Calculated properties

Within r2SCAN (Freysoldt), four-coordinate vacancy with Ti and Sc neighbors in HfO₂ (Δμ(O) = −2 eV) is found to have a thermal ionisation energy of the first trapped electron of 1.74 eV and an effective correlation energy U_eff of 0.482 eV.
Within r2SCAN (Freysoldt), four-coordinate vacancy with Zr and Sc neighbors in Y₂O₃ (Δμ(O) = −4 eV) is found to have a thermal ionisation energy of the first trapped electron of 2.42 eV, a defect relaxation energy for the first captured electron of 1.02 eV, an effective correlation energy U_eff of 0.814 eV and a binding energy of -0.175 eV.